{"compound": "bare Ir(111)", "system": "band of the bend of CH bonded to two C and Ir (mixed with the C-C stretch of CH bonded to two C and Ir; the 2nd highest in wavenumber of 5 such; 2 modes per cell) at the reacting site before the step C5H5* + H* → CpH (earlier: CpH dissociates at a bond to H), 1.0 nm² cell", "method": "r²SCAN+rVV10", "remark": "such values missed their lab check in r2SCAN+rVV10", "harmonic freq. (intensity-weighted avg.) [cm^-1]": 1266, "harmonic wavenumber after deuteration (H → D) [cm^-1]": 1067}
{"compound": "gallium nitride", "system": "Sn_Ga–B_Ga pair, charge +1, C1 symmetry, local vibrational mode: the 4th highest of 7, mainly a stretch of N-B, in a phonon gap", "method": "r²SCAN", "remark": "its lab check passed, but had no case like this", "mode frequency (harmonic) [cm^-1]": 510, "harmonic LVM frequency for ¹⁰B instead of ¹¹B at the defect B site [cm^-1]": 515, "harmonic LVM frequency for ¹⁵N instead of ¹⁴N at one nitrogen located 1.70 Å from the defect boron [cm^-1]": 503}